DFT results

formula & symmetry & system & method & remark & result \\
\hline
orthorhombic V2GeSi3 & Amm2, No. 38 & - & r2SCAN+rVV10 & - & cell volume per atom 13.0 Å^3/atom \\
rhombohedral SnCrNa2I6 & R3, No. 146 & - & DFT-PBEsol & - & formation energy -0.86 eV/atom \\
trigonal W3Hf2CN4 & P3m1, No. 156 & - & PET-OMat-S (machine-learned potential) & without LO-TO splitting & highest Γ-point phonon frequency 655 cm-1 \\
KLaTi2O6 & C2/m & -1% uniaxial strain along [010] & PBEsol+DMFT & - & highest long-lived on-site d-electron moment in the paramagnetic (PM) phase 0.042 Bohr magnetons; largest instantaneous d-shell moment m_inst 1.203 Bohr magnetons \\
ScTaN2O & Pmc21 & - & DFT-PBEsol & - & v_t (polycrystal) 2.221 km s⁻¹; θ_D from elastic constants 327.5 K \\
tetragonal Cu4YMg3 & P4/mmm, No. 123 & - & PET-OMAD-S (machine-learned potential) & without LO-TO splitting & highest Γ-point phonon frequency 277 cm-1 \\
trigonal W2Si & P-3m1, No. 164 & - & hybrid DFT (HSE06) & - & cell volume per atom 14.7 Å^3/atom \\
CsCl-type ZrRh & - & - & HSE12s & without LO-TO splitting & highest Γ-point phonon frequency 152 cm-1 \\